compound & symmetry & expt. & theory & remark & result \\
\hline
rutile SnO2 & P42/mnm & - & PET-MAD-S 1.6 (machine-learned potential) & - & lowest optical-branch frequency at the BZ center (negative for an imaginary mode) 116.5 cm⁻¹ \\
SiO2 & Ima2 & SiO2 (quartz, P3121): band gap = 9.0 eV (approximate) & HSE06@PBE & - & calculated bandgap 7.44 eV \\
cubic BaHfS3 & - & - & PBE & - & atomic volume 25.0 Å³/atom \\
GeBi2S2Te2 & R3m & - & MACE-MPA-0 (machine-learned potential) & doubtful: it includes the strain energy of another functional's geometry & heat of formation 0.02 eV/atom \\